Crystal, Space group, System, Theory, Result
orthorhombic Ca3MgO4, Cmmm, -, PBEsol, computed smallest direct gap 3.895 eV
rhombohedral hafnium disulfide, R-3m, +1% axial strain in the [0001] direction, LDA, "energy relative to the unstrained cell -0.053 meV/atom; uniaxial stress, positive in tension 0.332 GPa"